First-principles data

compound	system	theory	remark	result
reduced-density amorphous InGaZnO4 (ρ = 4.75 g cm⁻³)	metal atom (of those within 4 Å) whose 1s level changes most at interstitial H (charge +1)	r2SCAN ΔSCF	not checked against measurements; a learned potential made the glass; some sites aren't minima in HSE06; some sites include a lasting rearrangement of the glass	intersite spread in the chemical shift of the Zn 2p photoelectron binding energy (1σ, restricted to the 12 sites where that atom is Zn) 0.31 eV
amorphous GaZnO_x (Ga/Zn = 1/1)	random atom, without defects	LAK ΔSCF on r2SCAN geometries	not checked against measurements; a learned potential made the glass	1σ spread of the Zn 2p core-level binding-energy shift over 16 sites 0.42 eV; site-averaged Zn 2p CLS in 4-fold oxygen coordination (11 sites, site BE minus mean Zn BE in the defect-free film) 0.11 eV; site-averaged Zn 2p CLS in 5-fold oxygen coordination (3 sites, site BE minus mean Zn BE in the defect-free film) -0.15 eV